Calculated properties

horváthite-(Y) (NaY(CO3)F2) by r²SCAN shifted to the HSE06 gap => photon energy hν at the 1 per micron onset of direct absorption 8.17 eV, theoretical absorption onset relative to the band gap 0.83 eV, photon energy hν at the 10 per micron onset of direct absorption 8.27 eV, α_direct at λ = 589 nm 0.00 per μm, photovoltaic efficiency limit of a 0.5 μm film from direct optical transitions 0.0 %